Within PET-OMat-S (machine-learned potential), HfTi2GeC4 [P3m1] is found to have an elastic constant C44 of 57.57 GPa, a Poisson's ratio (Hill average) of 0.347, a longitudinal speed of sound in a polycrystal of 6.042 km/s, a transverse speed of sound in a polycrystal of 2.926 km/s and an elastic Debye temperature of 409.9 K.

CuSrAs [#194] was studied in PET-OMAD-S (machine-learned potential), where its elastic constant C44 equals 36.28 GPa, its Poisson's ratio (Hill average) equals 0.220, its longitudinal speed of sound in a polycrystal equals 4.451 km/s, its transverse speed of sound in a polycrystal equals 2.665 km/s and its elastic Debye temperature equals 314.8 K.

Ga₃CuAs₂Se₂ [#115] was studied in DFT-LDA, where its elastic constant C44 equals 47.94 GPa, its Poisson's ratio (Hill average) equals 0.285, its longitudinal speed of sound in a polycrystal equals 4.704 km/s, its transverse speed of sound in a polycrystal equals 2.578 km/s and its elastic Debye temperature equals 306.7 K.

ScRh2Ni [P4/mmm] was studied in PET-OMat-S (machine-learned potential), where its elastic constant C44 equals 99.41 GPa, its Poisson's ratio (Hill average) equals 0.314, its longitudinal speed of sound in a polycrystal equals 5.300 km/s, its transverse speed of sound in a polycrystal equals 2.759 km/s and its elastic Debye temperature equals 378.0 K.

In₄Te₂SeS [#160] was studied in rVV10, where its elastic constant C44 equals 10.65 GPa and its Poisson's ratio (Hill average) equals 0.292.

BeCuAgGeS4 [I-4] was studied in MACE-MPA-0 (machine-learned potential), where its elastic constant C44 equals 31.27 GPa, its Poisson's ratio (Hill average) equals 0.337, its longitudinal speed of sound in a polycrystal equals 4.961 km/s, its transverse speed of sound in a polycrystal equals 2.462 km/s and its elastic Debye temperature equals 309.1 K.

CuZrBa [#129] was studied in MACE-MPA-0 (machine-learned potential) (remark: doubtful: it relaxed to a cell whose proportions differ from the given one's by over 8%), where its elastic constant C44 equals 22.91 GPa, its Poisson's ratio (Hill average) equals 0.347, its longitudinal speed of sound in a polycrystal equals 3.038 km/s, its transverse speed of sound in a polycrystal equals 1.471 km/s and its elastic Debye temperature equals 159.8 K.

Within MACE-MPA-0 (machine-learned potential), BaLuTe2 [R-3m] is found to have an elastic constant C44 of 35.39 GPa, a Poisson's ratio (Hill average) of 0.277, a longitudinal speed of sound in a polycrystal of 3.211 km/s, a transverse speed of sound in a polycrystal of 1.783 km/s and an elastic Debye temperature of 181.5 K.

Within MACE-MPA-0 (machine-learned potential), Al₂Ru₂Ge [#164] is found to have an elastic constant C44 of 75.35 GPa, a Poisson's ratio (Hill average) of 0.307, a longitudinal speed of sound in a polycrystal of 5.928 km/s, a transverse speed of sound in a polycrystal of 3.129 km/s and an elastic Debye temperature of 414.8 K.

Cu₂AgPt [#139] was studied in PET-MAD-S 1.6 (machine-learned potential), where its elastic constant C44 equals 81.50 GPa, its Poisson's ratio (Hill average) equals 0.363, its longitudinal speed of sound in a polycrystal equals 4.095 km/s, its transverse speed of sound in a polycrystal equals 1.901 km/s and its elastic Debye temperature equals 265.0 K.

Cd₄MgS₂Te₃ [#160] was studied in MACE-MPA-0 (machine-learned potential), where its elastic constant C44 equals 11.56 GPa, its Poisson's ratio (Hill average) equals 0.343, its longitudinal speed of sound in a polycrystal equals 3.472 km/s, its transverse speed of sound in a polycrystal equals 1.696 km/s and its elastic Debye temperature equals 178.6 K.

InScS₂ [#160] was studied in MACE-MPA-0 (machine-learned potential), where its elastic constant C44 equals 16.24 GPa, its Poisson's ratio (Hill average) equals 0.264, its longitudinal speed of sound in a polycrystal equals 4.056 km/s, its transverse speed of sound in a polycrystal equals 2.296 km/s and its elastic Debye temperature equals 267.8 K.

Zn₂AgZr [#225] was studied in HSE06 hybrid DFT, where its elastic constant C44 equals 59.81 GPa, its Poisson's ratio (Hill average) equals 0.314, its longitudinal speed of sound in a polycrystal equals 4.511 km/s, its transverse speed of sound in a polycrystal equals 2.349 km/s and its elastic Debye temperature equals 304.9 K.

Zr4PdAu [P4/mmm] was studied in PET-OMat-S (machine-learned potential), where its elastic constant C44 equals 61.71 GPa, its Poisson's ratio (Hill average) equals 0.346, its longitudinal speed of sound in a polycrystal equals 4.323 km/s, its transverse speed of sound in a polycrystal equals 2.100 km/s and its elastic Debye temperature equals 255.6 K.

Within PET-OMAD-S (machine-learned potential), ZnRhMg [#107] is found to have an elastic constant C44 of 71.86 GPa, a Poisson's ratio (Hill average) of 0.282, a longitudinal speed of sound in a polycrystal of 4.756 km/s, a transverse speed of sound in a polycrystal of 2.619 km/s and an elastic Debye temperature of 354.9 K.

Within DFT (PBEsol), AlNi₂Hf₂Sb [#122] is found to have an elastic constant C44 of 79.90 GPa, a Poisson's ratio (Hill average) of 0.250, a longitudinal speed of sound in a polycrystal of 5.081 km/s, a transverse speed of sound in a polycrystal of 2.934 km/s and an elastic Debye temperature of 373.1 K.

Within Stillinger-Weber (force field), Cd2HgZn3S6 [P3m1] is found to have an elastic constant C44 of 27.84 GPa, a Poisson's ratio (Hill average) of 0.316, a longitudinal speed of sound in a polycrystal of 5.011 km/s, a transverse speed of sound in a polycrystal of 2.600 km/s and an elastic Debye temperature of 308.2 K.

Within DFT (PBEsol), AlNaTe₂ [#122] is found to have an elastic constant C44 of 11.02 GPa.

GaV₄GeC₂ [#187] was studied in PET-OMat-S (machine-learned potential), where its elastic constant C44 equals 143.8 GPa, its Poisson's ratio (Hill average) equals 0.221, its longitudinal speed of sound in a polycrystal equals 7.111 km/s, its transverse speed of sound in a polycrystal equals 4.254 km/s and its elastic Debye temperature equals 613.0 K.

Within PET-OMat-S (machine-learned potential), Mo₃Nb₅ [#123] is found to have an elastic constant C44 of 29.64 GPa, a Poisson's ratio (Hill average) of 0.393, a longitudinal speed of sound in a polycrystal of 5.347 km/s, a transverse speed of sound in a polycrystal of 2.243 km/s and an elastic Debye temperature of 292.3 K.

Ir₃W [#221] was studied in DFT (PBEsol), where its elastic constant C44 equals 270.6 GPa, its Poisson's ratio (Hill average) equals 0.248, its longitudinal speed of sound in a polycrystal equals 5.625 km/s, its transverse speed of sound in a polycrystal equals 3.255 km/s and its elastic Debye temperature equals 442.4 K.

Within DFT (PBEsol), Fe₄VMg [#216] (remark: doubtful) is found to have an elastic constant C44 of 108.9 GPa, a largest spin moment on one atom of 1.731 μB, a Poisson's ratio (Hill average) of 0.255, a longitudinal speed of sound in a polycrystal of 6.509 km/s, a transverse speed of sound in a polycrystal of 3.731 km/s and an elastic Debye temperature of 537.1 K.

Within PET-OMat-S (machine-learned potential), W₂Ge₃ [#139] is found to have an elastic constant C44 of 38.80 GPa, a Poisson's ratio (Hill average) of 0.333, a longitudinal speed of sound in a polycrystal of 4.554 km/s, a transverse speed of sound in a polycrystal of 2.277 km/s and an elastic Debye temperature of 305.2 K.

InGe₂SbSe₅ [#156] was studied in rVV10, where its elastic constant C44 equals 11.66 GPa and its Poisson's ratio (Hill average) equals 0.319.